1. Ge1 In2 N4 Zn1 [I4̄2m], point defect Clᵢ: r²SCAN ΔV_rel(Cl_i) 18.4 Å³, Δμ_tot of the cell upon incorporation of a single Cl atom 1 μ_B
2. Ba3Nb16O23 [Cmmm], interstitial Cl: r²SCAN ΔV_rel(Cl_i) 19.4 Å³, Δμ_tot of the cell upon incorporation of a single Cl atom 0.00 μ_B
3. Hg2 Mg1 Se3 [Imm2], point defect Clᵢ: r²SCAN+rVV10 ΔV_rel(Cl_i) 24.5 Å³, Δμ_tot of the cell upon incorporation of a single Cl atom 0.00 μ_B
4. La2 Mg1 O6 Ru1 [R3̄], point defect Clᵢ: r²SCAN ΔV_rel(Cl_i) 26.5 Å³, Δμ_tot of the cell upon incorporation of a single Cl atom -1 μ_B
5. Hf1 N4 Sc3 [Cmmm], point defect Clᵢ: r²SCAN ΔV_rel(Cl_i) 22.1 Å³, Δμ_tot of the cell upon incorporation of a single Cl atom 0.00 μ_B
6. Nb4 O5 [P4₂/nmc], point defect Clᵢ: r²SCAN ΔV_rel(Cl_i) 17.1 Å³, Δμ_tot of the cell upon incorporation of a single Cl atom 0.00 μ_B
7. ε-Cu₃Sn [Pmmn], point defect Clᵢ: r²SCAN ΔV_rel(Cl_i) 37.4 Å³, Δμ_tot of the cell upon incorporation of a single Cl atom 0.00 μ_B
8. Ge64 Pd1 [R3̄m], point defect Clᵢ: r²SCAN ΔV_rel(Cl_i) 28.2 Å³, Δμ_tot of the cell upon incorporation of a single Cl atom 0.00 μ_B
9. ordered ZnTe₀.₈Se₀.₂ [P3m1], point defect Clᵢ: r²SCAN+rVV10 ΔV_rel(Cl_i) 18.9 Å³, Δμ_tot of the cell upon incorporation of a single Cl atom 0.00 μ_B
10. nickel digermanide [Cmce], point defect Clᵢ: r²SCAN ΔV_rel(Cl_i) 31.8 Å³, Δμ_tot of the cell upon incorporation of a single Cl atom 0.00 μ_B
11. Al19 Co6 [C2/m], point defect Clᵢ: r²SCAN (remark: with one Al atom pushed out of its site) ΔV_rel(Cl_i) 11.4 Å³
12. Hf5 N6 Sc1 [C2/m], point defect Clᵢ: r²SCAN (remark: with one N atom pushed out of its site) ΔV_rel(Cl_i) 23.6 Å³